DFT-HSE06 run on 2 F at a regular Si–Si bond near the interface of SiO2 on Si0.5Ge0.5(001) held at the Si lattice constant by strain, 1.6 Å into the Si0.5Ge0.5 from interface 1 (remark: one site in one model; its depth differs with its charge; not checked against measurements) finished: binding energy (positive if bound) relative to 2 separate atoms of interstitial F 8.4 Å into the Si0.5Ge0.5 (Fermi level at the VBM of Si0.5Ge0.5) = 3.55 eV, binding energy (positive if bound) relative to 2 separate atoms of interstitial F 8.4 Å into the Si0.5Ge0.5 (Fermi level at mid-gap of Si0.5Ge0.5) = 4.25 eV, binding energy (positive if bound) relative to 2 separate atoms of interstitial F 8.4 Å into the Si0.5Ge0.5 (Fermi level at the CBM of Si0.5Ge0.5) = 3.51 eV